First-principles data

FeCs2Cl4 (space group #139) by PBEsol => crystallographic density Dx 3.758 g/cm3, mean distance to the closest neighbouring atom 2.741 angstrom, a-axis lattice constant 4.960 angstrom, lattice constant c 16.65 angstrom, mean distance d_avg of the 6 nearest atoms from the Fe site 2.469 angstrom
Tl2ClI, 2D sheet, ε_biax = +3% in plane by PET-OMAD-S (machine-learned potential) => lowest optical phonon frequency at Γ (imaginary shown as negative) -46.00 1/cm
SnGe3Se4 (space group Cc) by rev-vdW-DF2 => orientationally averaged effective hole mass (harmonic average) 0.465 m_e, energy relative to the Pm ordering -1.949 meV/atom
GeSi3 (space group #8), +1.5% uniaxial deformation along [100], cell otherwise fixed by MACE-MPA-0 (machine-learned potential) => energy difference ΔE with respect to the unstrained lattice 2.190 meV/atom, uniaxial stress (+ tensile, − compressive) 2.188 GPa